Calculated properties

Calculations on the etch step (*Ge)(*GeH)(*Si)Si(OH) + H2O(g) + H2O(g) → (*Ge)(*Si)Si(OH)2 + *GeH2 + H2O(g) (H2O breaking the Si-Ge dimer bond, with a second H2O as the proton's relay) on dimerized Si0.5Ge0.5(100)-(2×1) with all dimer atoms singly capped by hydrogen (Si site, nearest neighbors before the step: O 1.66 Å, Si 2.36 Å, Ge 2.40 Å, Ge 2.46 Å, bond broken: 2.46 Å, cell area: 1.22 nm²) with HSE06-D3(BJ)//r2SCAN+rVV10 (remark: its k-points omit Γ, so the gap may be too wide; one random arrangement of the alloy) yield a theoretical initial thin-slab band gap including surface states of 2.02 eV, an E_HOMO (slab, before reaction, vs. vacuum) of -5.13 eV, a vacuum-aligned LUMO level of the starting slab of -3.11 eV, a theoretical thin-slab band gap including surface states after the reaction step and removal of any gaseous product of 2.11 eV, an E_HOMO of the reacted slab (E_vac = 0, any gas product removed) of -5.20 eV and a lowest unoccupied eigenvalue of the reacted slab, referenced to the vacuum level, with no gas-phase products present of -3.09 eV. With HSE06-D3(BJ)//r2SCAN+rVV10, we obtain for the etch step (*C)2(*CF)CF + HF(g) → (*C)(*CF)CF2 + *CH (HF breaking the C-C back bond) on mono-F-terminated diamond(100)-(2×1) with one F per dimer atom (computational cell spanning 1.01 nm² in the surface plane) (remark: its k-points omit Γ, so the gap may be too wide) a theoretical initial thin-slab band gap including surface states of 4.50 eV, an E_HOMO (slab, before reaction, vs. vacuum) of -9.37 eV, a vacuum-aligned LUMO level of the starting slab of -4.86 eV, a theoretical gap between the highest occupied and lowest unoccupied levels of the thin slab at the TS, including surface states of 3.83 eV and a theoretical HOMO–LUMO gap of the thin slab with the reaction products adsorbed, including surface states of 4.42 eV.